First-principles data

[r2SCAN on HSE06 geometries] 4H-SiC [No. 186], Mn at the Si position (MnSi), 4H polytype, charge +1, spin 1, on the hexagonal site of Si, about C3v symmetry, nucleus: Si with 4 C at 1.88 to 1.90 Å, 3.1 Å from the atom with the most spin, mean of 9 alike (remark: may be spin-contaminated): Voronoi spin population of the atom = 0.011 electrons
[ωB97X-D3(BJ)] gaseous OsS3⁺, doublet, cation of: osmium trisulfide: harmonic frequency 1 of 6 (lowest to highest) = 145 cm⁻¹, harmonic frequency 2 of 6 (lowest to highest) = 189 cm⁻¹, harmonic frequency 3 of 6 (lowest to highest) = 190 cm⁻¹, harmonic frequency 4 of 6 (lowest to highest) = 574 cm⁻¹, harmonic frequency 5 of 6 (lowest to highest) = 574 cm⁻¹, harmonic frequency 6 of 6 (lowest to highest) = 603 cm⁻¹
[PBE0-D3(BJ) on r2SCAN+rVV10 geometries] non-crystalline SiCN hydrogenated to 39 at.% H (cell formula Si₃₆N₂₂C₂₈H₅₄), one Xe atom, at one supercell's bottleneck, with a closest Xe–H contact of 2.59 Å and its centre 0.98 Å from the nearest atom of the empty host (remark: not checked against measurements; the glass is a bond-switching model): percolation barrier for permeation through the glass, measured from the free gas = 1.25 eV, diffusion activation energy ED (maximum along the most favourable pathway through the glass, measured from the most stable site) = 1.40 eV
[r2SCAN ΔSCF on r2SCAN+rVV10 geometries] pristine (010) facet of β-phase Ga₂O₃, N atom (in C2H6N; bonded to 2 C, and to 2 Ga of the surface) of the adsorbed product of the step SiMe3(NMe2) → SiMe3* + NMe2*, areal coverage of 0.73 per square nanometer (remark: its lab check passed, but had no case like this; the surface is metastable, as it has a lower form; the product may have lower forms): N 1s XPS peak position on a binding-energy scale zeroed at the adsorbate-free surface's vacuum level and calibrated with one measured line = 404.90 eV
[transition-state theory on optB88-vdW//r2SCAN+rVV10 (no better than guessing on published processes)] clean (110) surface of molybdenum in comparison with amorphous SiO₂ bearing 4.1 OH per square nanometer, initial uptake of MoO2Br2 after the inhibitor aniline (100 Pa; a layer with a one-molecule gap in each cell wherever it stays), precursor partial pressure 10 Pa (remark: r2SCAN+rVV10 missed its lab check on sticking probabilities; first steps on ideal surfaces, not a film's selectivity; one patch of a glass that a learned potential made; the limits are for a further step that takes 1 s or no time; the slab has a lower form; this approach missed its lab check on selectivity; uptake on Mo(110) may be too high): lower bound on log10(r_uptake on Mo(110) / r_uptake on SiO₂) at 250 °C = 2.3, lower bound on log10(r_uptake on Mo(110) / r_uptake on SiO₂) at 400 °C = 2.9, lower bound on log10(r_uptake on Mo(110) / r_uptake on SiO₂) at 550 °C = 3.2, upper bound on log10 of the uptake-rate ratio, Mo(110) to SiO₂, at 250 °C = 5.2, upper bound on log10 of the uptake-rate ratio, Mo(110) to SiO₂, at 400 °C = 5.1, upper bound on log10 of the uptake-rate ratio, Mo(110) to SiO₂, at 550 °C = 5.1
[RPBE//rev-vdW-DF2] surface reaction AlH(CH₃)₂Cl* + TaCl₄* ⟶ Al(CH₃)₂Cl* + TaHCl₄* on the Al-terminated Al₃Ta(110) slab (remark: this method puts whole depositions too far uphill; the program warned about an electronic state): reaction energy at infinite separation of the adsorbed species = 0.34 eV
[ωB97M-V//ωB97X-D3(BJ)] gas-phase dissociation SiMe(vinyl)⁻ → SiMe + C2H3⁻ (remark: not checked against measurements): dissociation energy D_0 = 3.63 eV
[rev-vdW-DF2] SiF₄ on an initially clean (100) surface of TiN, coverage 0.86 × 10¹⁴ cm⁻², molecular state (remark: the same calculation in r2SCAN+rVV10 missed its lab check): E_ads (negative for stable adsorption) = -1.39 eV
[optB88-vdW//r2SCAN+rVV10] a-Si₃N₄ slab terminated by NH₂ (4.3 nm⁻²) and NH (4.3 nm⁻²), reaction RuO4 → RuO4* (in which the surface's Si-N bond parts) at a full inhibitor layer of acetic acid (bound by AcOH + NH2* → C2H3O2* + NH3; 4.3 per nm²), less one molecule per cell,, 1.16 nm² surface unit cell (remark: not checked against measurements; from a constrained structure, not a true saddle; its edge-sharing tetrahedra may be unusually reactive; one patch of a glass that a learned potential made; other bonds change too; the slab has a lower form; the true top may be higher): TS energy relative to separated reactants = 1.09 eV, activation barrier from the adsorbed state = 1.84 eV, ΔETS, inhibited minus uninhibited surface, each at its best site = 0.90 eV
[ωB97M-V/C-PCM//B3LYP-D4] Si–Si bond scission in SiH(SiH₃)₂-SiH₃ (Si cluster model) by aqueous F⁻ in the presence of NH₄⁺, microsolvated by 3 additional H2O, c(preassociated etchant) = 1 mol/L, associative path (remark: this method missed its lab check): free energy of the pre-reaction complex with respect to the isolated reactants at 25 °C = 32.4 kJ mol⁻¹, G_rel of the 1st TS (forming Si–F bond, 25 °C, zero at separated reactants) = 71.0 kJ mol⁻¹, ΔG of the first intermediate (adduct) vs. separated reactants at 25 °C = 61.1 kJ mol⁻¹, Gibbs energy of the second transition state relative to the separated reactants (Si-O forms and Si-Si breaks, 25 °C) = 119.5 kJ/mol, Gibbs energy of the 2nd intermediate with respect to the infinitely separated reactants at 25 °C (bond ruptured, new group attached to the centre) = 113.0 kJ mol⁻¹, ΔG‡ for H transfer via TS3 measured from the separated reactants at 25 °C = 112.7 kJ mol⁻¹
[HSE06 at r2SCAN's lattice] alpha-quartz SiO₂, B interstitial (Bᵢ), charge +1, C1 symmetry, local vibrational mode: the highest of 3 (remark: its lab check passed, but had no case like this; the structure may be metastable in r2SCAN): ω_harm = 1620 cm⁻¹
[HSE06 on r2SCAN geometries] Si [No. 227], Sn_Si at the 30° Shockley partial, Burgers vector 1/6⟨112⟩, line along ⟨110⟩, glide plane (111), core structure: glide set, with its core atoms paired along the line, one defect per 15.4 Å of line (remark: the same calculation in r2SCAN missed its lab check): Eb to the dislocation (Eb > 0 attractive), EF − E_VBM = 0.16 eV = 0.33 eV, Eb to the dislocation (Eb > 0 attractive), EF − E_VBM = 1.11 eV = 0.33 eV
[LDA on r2SCAN+rVV10 geometries] tetragonal-phase (P4mm) PbTiO₃(001) with MoO₂-terminated SrMoO₃(001) top and bottom contacts shorted together, thickness 17 cation planes, terminated by PbO, SrMoO₃ in the cubic perovskite structure strained to match the ferroelectric, abrupt junctions, single-domain state (remark: not checked against measurements; sensitive to the k-mesh; carriers spilled into the film in r2SCAN+rVV10, so barriers and fields reflect a pinned band edge, not the interface): out-of-plane electric field in the film (negative when opposite to the polarization) = -2.6 MV/cm
[r2SCAN-D4//ωB97X-D3(BJ)] the gas-phase dissociative electron attachment e⁻ + GaBr3(PMe3) → GaBr2(PMe3) + Br⁻ (remark: not checked against measurements): thermochemical threshold at 0 K = 0.48 eV
[r2SCAN+rVV10//rev-vdW-DF2] the reaction Mo(CH3C(CH2)(CH3)N)* → Mo* + CH3C(CH2)(CH3)N* on Mo(110) (remark: the same calculation in rev-vdW-DF2 missed its lab check; an earlier saddle may be higher): Ea from the adsorbed reactant = 0.36 eV
[r2SCAN meta-GGA] amorphous InGaZnO₄ generated with a cooling rate of 3 K/ps, O atom (neighbours Ga at 1.90 Å (which has 4 O), Ga at 2.06 Å (5 O), In at 2.17 Å (5 O), In at 2.27 Å (5 O); 3.26 Å from the defect) at an O vacancy (charge +2; the missing O was bonded to 1 In, 1 Ga and 2 Zn; nearest metals Zn at 2.1 Å, Zn at 2.2 Å, Ga at 2.2 Å, In at 2.3 Å and Ga at 2.9 Å) (remark: such values missed their lab check; a learned potential made the glass; the sign means little, as η is near 1): ¹⁷O C_Q = 1.64 MHz, electric field gradient asymmetry parameter = 0.83
[harmonic transition-state theory on RPBE//rev-vdW-DF2] the reaction SiCl3N(C(CH3)(NCH(CH3)2))(CH(CH3)2)* → iPr-amd* + SiCl3* on Co/Si-terminated CoSi(100), iPr-amd: N,N'-diisopropylacetamidinate (remark: a lower, chelated state may have been missed; only an estimate, as no saddle converged; further bonds break past the saddle; the reactant is unbound in this method, so this means little): log10(kf/s⁻¹) at 200 °C = -7.5, log10(kf/s⁻¹) at 300 °C = -4.3, log10(kf/s⁻¹) at 400 °C = -2.0
[r2SCAN+rVV10] PH₃ on the hydroxylated (001) facet of monoclinic-phase HfO₂ bearing 7.6 bridging OH nm⁻², coverage 0.95 × 10¹⁴ cm⁻², molecular state (remark: not checked against measurements): E_ads (negative for stable adsorption) = -0.56 eV
[RPBE] Pd₂Nb [No. 71], lattice parameters a < b < c: unit cell dimension a = 2.873 Å, cell length b = 3.971 Å, lattice parameter c = 8.530 Å
[HSE06//r2SCAN+rVV10] HCl-treated TiO₂ anatase (101) (bare before treatment, 2.6 HCl/nm² adsorbed), reaction HCl(g) → HCl(surface, split or whole), surface unit cell of 1.16 nm² (remark: not checked against measurements): ΔEr averaged over coverage from 0 to this value = -0.93 eV, interval-averaged reaction energy (coverage from 1.7/nm² to the current coverage) = -0.94 eV
[LC-ωPBE-D3(BJ)/SMD//B3LYP-D4] aqueous cleavage of the Ga-O bond of Ga(OH)2(H2O)-OZn(OH)(H2O)2 (a cluster model of an oxide of In, Ga, Zn or Sn, such as IGZO or ITO) by water, neat H₂O, hydrolytic route, 3 added explicit H₂O (remark: this method missed its lab check; the change with temperature is unreliable; the metal has fewer neighbors than in many solids, so may react far more easily than its film; the metal may hold too few waters; ωB97M-V's barriers on metals are below measured ones; forms with a further bridge, which can be much lower, were left out): log10(k_Eyring/s⁻¹) per bond at 80 °C in pure water = 4.6, log10(k_Eyring/s⁻¹) per bond at 160 °C in pure water = 4.4
[CCSD(T)//ωB97X-D3(BJ)] the gas-phase dissociative ionization e⁻ + Se(SiMe3)F → SeF + SiMe3⁺ + 2 e⁻ (remark: not checked against measurements): thermochemical threshold at 0 K = 9.61 eV
[HSE06 on r2SCAN geometries] amorphous multicomponent oxide with In, Ga and Zn cations in a mole ratio of 1:1:2, Ga atom (bonded to 4 O; 3.88 Å from the defect) at an O vacancy holding two H (charge 0; as two H on metals; the missing O was bonded to 2 In and 2 Zn; nearest metals Zn at 1.8 Å, In at 2.2 Å, In at 2.4 Å, Zn at 3.0 Å and Ga at 3.4 Å) (remark: such values missed their lab check; a learned potential made the glass): ⁷¹Ga quadrupolar coupling constant C_Q = 22.0 MHz
[r2SCAN+rVV10] bare tungsten(110), reaction Mo(NMe2)4 → Mo(NMe2)3* + NMe2* (Mo(NMe2)4 = tetrakis(dimethylamido)molybdenum) at a full inhibitor layer of aniline (bound by aniline → C6H6N* + ½ H2; 2.0 per nm²), less one molecule per cell,, 1.48 nm² surface unit cell: qB(reacting Mo, TS) from Bader charge analysis = 1.12 e, qB(reacting N, TS) from Bader charge analysis = -1.15 e